Computed values

crystal & space group & method & formation energy relative to the convex hull [meV/atom] & atomisation energy per atom [eV atom⁻¹] & ρ [g/cm^3] \\
\hline
tetragonal MgGaAlSe$_4$ & I$\bar{4}$ & r2SCAN+rVV10 & 1 & 3.81 & 4.13 \\
CaMgO2 & Pmmn & r²SCAN & 95 & 5.37 & 3.46 \\